AlCrO2(OH)2 (Pm, No. 6), temperature: 300, grain: 20 / r²SCAN+U / four-phonon contribution to the total scattering rate of heat-carrying phonons at 300 K (BTE, r2SCAN+U): 3.2 % / phonon mean free path at 50% cumulative lattice thermal conductivity at 300 K (BTE, r2SCAN+U): 43.5 nm
BiSb2Te3 (P-3m1, No. 164) / r²SCAN+rVV10 / magnetic moment per atom: 0.00 μ_B/atom
La2ZrSe5 (Pnma, No. 62) / r²SCAN+rVV10 / G: 35 GPa / elastic modulus (E): 91 GPa
KMg2BiSe (P2/m, No. 10) / r²SCAN+rVV10 / mean atomic volume: 30.4 A^3/atom